Calculated properties

Within PBEsol ΔSCF on r2SCAN+rVV10 geometries, a C atom (in a molecule with no bond to the surface; bonded to H and 2 N; C-N 1.32 to 1.36 Å) of intact adsorbed 1,2,4-triazole on α-cristobalite SiO₂(101) with 4.9 Q³ silanols/nm² (surface coverage 0.61 nm⁻²) (remark: not checked against measurements) is found to have a core-level C 1s binding-energy shift (relative to C bonded to H and 2 N in gaseous triazole, 1.32 and 1.36 Å from its heavy neighbours) of 0.36 eV.